Simulation summary

Within LAK on r2SCAN geometries, a Ga atom (bonded to 5 O; to 4 O without the defect; 2.74 Å from the defect) at interstitial H (charge -1; as a hydroxyl; nearest metals Zn at 2.6 Å, In at 2.7 Å, Ga at 2.7 Å, Zn at 2.8 Å and Ga at 2.9 Å) in reduced-density amorphous InGaZnO4 (ρ = 4.75 g cm⁻³) (remark: such values missed their lab check; a learned potential made the glass; metals trap two of the electrons, and in HSE06 such forms are almost never as stable as charge +1; includes a lasting rearrangement of the glass) is found to have a ⁷¹Ga quadrupole coupling C_Q (eQV_zz/h) of -18.3 MHz.